Cu2Ga2TeSe3 (space group No. 5) | DD-r²SCANH with spin-orbit coupling | calculated E_g: 1.10 eV
Mn2FeGe3 (space group Cmmm) | r²SCAN | γ (most stable face and termination): 0.97 J/m^2 | work function Φ for the most stable facet and termination: 5.00 eV
Nb2MoB2 (space group No. 127) | r²SCAN | crystal density: 8.25 g/cm^3 | energy above the convex hull of competing phases: -39 meV/atom | cohesive energy: 6.89 eV atom⁻¹ | DOS at the Fermi level: 0.26 per eV per atom
La2Pt3Sn5 (space group No. 36) | r²SCAN | net magnetic moment μ: 0.00 Bohr magnetons per atom
Ag2HgSiO4 (space group I-4) | HSE (remark: or more) | minimum vertical separation between the two lowest conduction bands near the CBM (HSE06): 3 eV | HSE06 minimum same-k energy spacing from the lowest conduction band to the next near the conduction band minimum (up to 5 eV): 5.00 eV
Hf2Zr2O (space group No. 123) | r²SCAN | E_form: -1.16 eV atom⁻¹
Na15Pt8InH16F64 (space group No. 5) | r²SCAN | net magnetic moment μ: 0.00 Bohr magnetons per atom
inverse spinel Zn2SnO4 (space group No. 74), bromine interstitial (Br_i) | r²SCAN (remark: may include the filling of a band, with the framework broken) | interstitial bromine binding energy: -5.06 eV
Na2Hg2Se3 (space group No. 15) | r²SCAN | clamped-ion permittivity ε_∞ computed with the r2SCAN functional: 7.09
BaPt4Ge12 (space group Im-3) | r²SCAN+rVV10 | modulus of rigidity: 18 GPa | Young's modulus (Y): 51 GPa
Nb3C2 (space group R-3m) | r²SCAN | net magnetic moment μ: 0.00 Bohr magnetons per atom
Tb4Pt3Zn (space group No. 6), (210) face, slab: large | RPBE | ΔE_O (RPBE): -1.96 eV | ΔE_CO* (RPBE): -1.08 eV | E_ads(O) − E_ads(CO) (RPBE): -0.884 eV